Computed values

Compound	Symmetry	System	Method	Remark	Result
tetragonal Au$_4$Si(110) surface	I-42m	15.9 Å thick film	r2SCAN	-	electron work function 4.5 eV
cubic Rh$_7$Sc$_4$Ge$_6$	Im-3m	Hf$_\text{Sc}$ defect, 1/8 substitution	r2SCAN+D3(BJ)+SOC	-	density of states N(E) averaged over approximately E$_F$ ± 0.4 eV 0.395 states/eV per atom
trigonal Ni$_9$Pt$_2$Mn(0001) surface	P-3m1	18.6 Å thick film	PBEsol	-	electron work function 5.3 eV
tetragonal ordered Cs$_{0.5}$Rb$_{0.5}$CdSb	P4mm	-	r2SCAN	-	a-axis lattice constant 4.947 Å; cell parameter along the c axis 8.870 Å
SrCuBi	Cmcm	-	r2SCAN	-	a-axis lattice constant 4.632 Å; cell parameter along the b axis 8.016 Å; cell parameter along the c axis 8.950 Å; D$_{calc}$ 7.199 g cm⁻³; mean NN distance 2.943 Å; average bond length from Bi to its 3 closest atoms 2.673 Å
orthorhombic Al$_3$Co	Cmcm	Al$_\text{Co}$[0] defect, in the aluminum-rich limit, using a cell of 24 atoms	vdW-DF-cx	doubtful: it includes the strain energy of another functional's geometry	formation enthalpy 1.0 eV
tetragonal Ni$_2$MgP$_2$	I4/mmm	Fe$_\text{Ni}$ defect, 1/10 substitution	r2SCAN	-	substitution energy 0.6 eV
orthorhombic Ga$_7$PAs$_2$Sb$_4$	Imm2	Va$_\text{Sb}$[0] defect (site 1 of 4), 28-atom simulation cell, with respect to the elemental phases	PBEsol	-	formation enthalpy 2.4 eV
orthorhombic Ir$_5$Ta	Cmmm	Va$_\text{Ta}$[0] defect, 36-atom simulation cell	r2SCAN	-	density of states N(E) averaged over approximately E$_F$ ± 0.4 eV 0.739 states/eV per atom
hexagonal Mn$_3$GeSn$_2$	P6/mmm	Mg$_\text{Sn}$ defect, 1/12 substitution	r2SCAN	-	substitution energy 0.5 eV
monoclinic Cd$_3$O$_2$Cl$_2$(010) surface	P2$_1$/c	10.1 Å thick film	HSE06	-	electron affinity χ 4.4 eV
orthorhombic PtNiPdSi$_2$	Pmc2$_1$	-	WC	doubtful: it includes the strain energy of another functional's geometry	E$_{form}$ -0.5 eV atom⁻¹